Simulation summary

pristine Cu(111), inhibitor layer of FC6H4NH2 (bound by FC6H4NH2 → C6H5NF* + ½ H2), 1.48 nm² cell; optB88-vdW//r2SCAN+rVV10 (remark: r2SCAN+rVV10 missed its lab check on layers' densities and losses; the full layer is unfavourable at 200 °C and 100 Pa); saturation coverage, until sites run out or further molecules gain over 0.5 eV less than the first 5.4 molecules per nm²
single gas-phase pair of neutral Br and Cd atoms, lowest electronic state found, head-on collision, by centre-of-mass energy; scalar-relativistic ωB97M-V (remark: not checked against measurements); distance of closest approach r0 at E = 1 eV 1.963 angstrom; distance of closest approach r0 at E = 3 eV 1.857 angstrom; distance of closest approach r0 at E = 10 eV 1.660 angstrom; distance of closest approach r0 at E = 30 eV 1.423 angstrom; distance of closest approach r0 at E = 100 eV 1.143 angstrom; distance of closest approach r0 at E = 300 eV 0.908 angstrom
amorphous 4:2:3 indium-gallium-zinc oxide, O atom (bonded to 2 In, 1 Ga and 1 Zn; 2.95 Å from the defect) at an O vacancy holding one H (charge +1; as H on metal; the missing O was bonded to 2 In and 2 Zn; nearest metals Zn at 1.8 Å, Zn at 1.9 Å, In at 2.0 Å, In at 2.6 Å and In at 3.7 Å); HSE06 on r2SCAN geometries (remark: such values missed their lab check; a learned potential made the glass); NQCC C_Q for ¹⁷O -2.44 MHz
gas-phase reaction BMe2(NEt2) → BHMe2 + EtN=CHMe; r2SCAN-D4//PBE0-D3(BJ) (remark: not checked against measurements); ΔrH(298 K) 205.8 kJ/mol